First-principles data

According to DFT (r2SCAN), the (101̄0) face of C14 Cr₂Ti in P6₃/mmc, No. 194 (8.4 Å thin film) has a WF of 3.99 eV. According to DFT (r2SCAN), the (110) surface of Ta5Ru in P4/mmm (9.1 Å film) has a WF of 4.68 eV. At the DFT (r2SCAN) level, the (1 0 0) face of tetragonal TiSiC₂ in P4̄m2, No. 115 (11.1 Å thin film) shows an IP of 4.45 eV. According to r²SCAN50, Sb replacing Mg (Sb(Mg)) in chalcopyrite magnesium silicon phosphide (1 out of 16) (remark: doubtful) has a net spin magnetic moment per cell of 1 Bohr magnetons. At the r²SCAN+SOC level, NbMoSi in P-62m shows a V/N of 15.4 Å3/atom. According to DFT (PBEsol), a neutral Ba monovacancy (V(Ba)) in trigonal AuBaP in P3̄m1, No. 164 (supercell of 54 atoms) has an electronic density of states near the Fermi level (within about 0.4 eV) of 0.161 states/eV per atom. According to DFT (PBEsol), a neutral Ge monovacancy (V(Ge)) (next to 8 Ti and 2 W) in monoclinic WTi₄Ge₃ in C2/c, No. 15 (32-atom supercell, elemental reference states) (remark: doubtful: it relaxed to a cell whose proportions differ from the given one's by over 8%) has a formation energy of 3.91 eV. According to PBEsol+DMFT, cubic VK₂Br₆ in Fm3̄m, No. 225 has a calculated electronic band gap of 0.00 eV.